DFT results

According to SevenNet-l3i5 (machine-learned potential), YPdAl$_{2}$ (Cmcm) has a polycrystalline shear modulus in the Voigt-Reuss-Hill approximation of 28.93 GPa, a Young's modulus E in the Hill approximation of 78.90 GPa, a polycrystalline Poisson's ratio ν (Hill average) of 0.364, a polycrystalline P-wave velocity of 5.000 km/s, an isotropic aggregate V$_{S}$ of 2.314 km/s and a Debye temperature (elastic) of 290.0 K.
According to rigid-ion Morse (force field), Mg$_{4}$SnGeO$_{8}$ (F$\bar{4}$3m) has a polycrystalline shear modulus in the Voigt-Reuss-Hill approximation of 62.02 GPa, a Young's modulus E in the Hill approximation of 163.8 GPa, a Γ-point frequency of the computational cell's topmost phonon branch of 868.0 cm^-1, a mixing energy relative to Mg$_{2}$GeO$_{4}$ and Mg$_{2}$SnO$_{4}$ in the Fd$\bar{3}$m structure of 10.49 meV atom⁻¹, a polycrystalline Poisson's ratio ν (Hill average) of 0.321 and a polycrystalline P-wave velocity of 7.242 km/s.
At the SevenNet-l3i5 (machine-learned potential) level, Hf3CB2 (I4/mmm) shows a polycrystalline shear modulus in the Voigt-Reuss-Hill approximation of 123.9 GPa, a Young's modulus E in the Hill approximation of 310.9 GPa, a C$_{11}$ of 370.4 GPa, a C$_{12}$ of 202.9 GPa, a C$_{13}$ of 50.64 GPa and a C$_{33}$ of 551.3 GPa.
At the PBEsol level, Li2PbGeS3Se (Cm) shows a polycrystalline shear modulus in the Voigt-Reuss-Hill approximation of 19.46 GPa, a Young's modulus E in the Hill approximation of 50.56 GPa, a polycrystalline Poisson's ratio ν (Hill average) of 0.299, a polycrystalline P-wave velocity of 3.825 km/s and an isotropic aggregate V$_{S}$ of 2.049 km/s.